Calculated properties

| Formula | Space group | System | Functional | Remark | Result | measured |
|---|---|---|---|---|---|---|
| CdPb3S2Se2 | No. 166 | - | PET-OMat-S (machine-learned potential) | - | ΔEf -0.52 eV atom⁻¹ | - |
| RbScTl2I6 (rubidium scandium thallium iodide) | No. 146 | Mg atom occupying a Tl lattice site (MgTl) (site 1 of 2), 1 out of 6 | r2SCAN+rVV10 | - | total magnetization of the cell 1 μ_B; maximum site-projected spin moment 0.561 μ_B | - |
| CaRuRhAs2 | I-4m2 | (100) surface, 6.1 Å film | r²SCAN | - | DOS within ~0.2 eV of EF 0.408 states/eV per atom | - |
| Ca-Mg-Cu compound Ca2MgCu4 | No. 140 | Sc atom occupying a Mg lattice site (ScMg), 1 out of 4 | HSE | - | DOS within ~0.4 eV of EF 0.442 states/eV per atom | - |
| Ga2AlP3 (gallium aluminum phosphide) | No. 6 | neutral vacant Al site (VAl) (site 2 of 2), 24-atom supercell, elemental reference states | LDA | doubtful: it includes the strain energy of another functional's geometry | formation energy E_f 4.80 eV | - |
| V2Mn3Ru3 | R3m | neutral Ru vacancy (site 2 of 3), 32-atom cell, from the pure elements | r2SCAN+rVV10 | doubtful | formation energy E_f 2.07 eV | - |
| scheelite-type MoSrO4 | No. 88 | - | HSE | - | lattice parameter a 5.421 Å; c-axis lattice parameter 12.06 Å | a = 5.396, c = 12.023 Å (scheelite, 303 K, X-ray powder diffraction) |
| Ag2In3 | C2/m | (100) surface, 4.5 Å film | rev-vdW-DF2 | - | work function φ 4.25 eV | - |
| rutile IrO2 | - | Cd atom occupying an Ir lattice site (CdIr), 1 out of 8 | r²SCAN | - | DOS within ~0.4 eV of EF 0.517 states/eV per atom | - |
| kesterite SnZnCu2Se4 | No. 82 | Ir atom occupying a Cu lattice site (IrCu) (site 1 of 2), 1 out of 10 | Hartree-Fock | doubtful | calculated largest Eg near the Fermi energy 6.744 eV; calculated gap between the highest occupied and lowest unoccupied levels 6.744 eV | undoped SnZnCu2Se4 (I-4): band gap = 1.0 eV (direct) |
| Ta-Nb-Al compound Ta2NbAl2 | - | (100) film, thickness: approx. 14 Å, indexing: ordered cell, substitution: In for outermost Al | optB88-vdW | - | calculated band gap Eg 0.00 eV | - |
| Zr5C3N2 | No. 12 | Ti atom occupying a Zr lattice site (TiZr) (site 3 of 3), 1 out of 15 | GGA-PBEsol | - | DOS within ~0.4 eV of EF 0.243 states/eV per atom | - |
| VMnGa | I4mm | neutral V vacancy, 27-atom cell | mBEEF | - | DOS within ~0.4 eV of EF 0.677 states/eV per atom | - |
| HfWSi2C4 | P3m1 | Ge substituting for C (next to 4 Si), 1 in 16 | HSE | doubtful: it includes the strain energy of another functional's geometry | substitution energy 2.47 eV | - |
| Ni2Sr2As2N | No. 12 | (010) facet, 7.9 Å slab | r²SCAN | - | surface energy per unit area 1.00 J/m² | - |
| Fe6GeGa | No. 187 | - | optB88-vdW | - | magnetic moment per atom 1.54 Bohr magnetons per atom | - |
| Mo-Cr-Pt compound MoCrPt14 | No. 123 | neutral vacant Pt site (VPt) (site 3 of 5), supercell of 32 atoms | r²SCAN | - | DOS within ~0.4 eV of EF 1.125 states/eV per atom; spin polarisation near the Fermi level 12.02 %; maximum site-projected spin moment 3.213 μ_B | - |
| Hf5Ge3N | No. 193 | - | vdW-DF3-opt2 | - | DOS within ~0.4 eV of EF 0.402 states/eV per atom | - |
| La2SnSe5 | Pbam | (100) surface, 8.1 Å film | r²SCAN | - | IP 6.09 eV | - |
| Mg-Cu-Ga compound Mg6CuGa2 | No. 189 | neutral Ga on the Mg site (GaMg) (12-fold site), 27-atom supercell, elemental reference states | r²SCAN | - | formation energy E_f -0.08 eV | - |
| WSSe | No. 6 | - | HSE06+D3(BJ) | - | me* 0.50 m_0 | - |
| Mo3TiSi2C6 | No. 156 | B atom occupying a C lattice site (BC) (site 5 of 6), 1 out of 24 | HSE | doubtful: the cells may differ in a second way, such as a distortion that only some of them made, so their differences needn't come from the stated change | substitution energy 0.37 eV | - |
| YMnCrSi2 (yttrium manganese chromium silicide) | No. 119 | Fe atom occupying a Mn lattice site (FeMn), 1 out of 5 | PBEsol+DMFT | - | largest long-lived d-shell local moment in the paramagnetic state 2.655 μ_B; maximum instantaneous local moment of a d shell 3.174 μ_B | - |
| Cu-Al compound Cu3Al4 | No. 166 | Sn atom occupying an Al lattice site (SnAl) (next to 6 Al and 6 Cu), x_Sn = 25% | r2SCAN+D3(BJ)-ATM | - | DOS within ~0.4 eV of EF 0.293 states/eV per atom | - |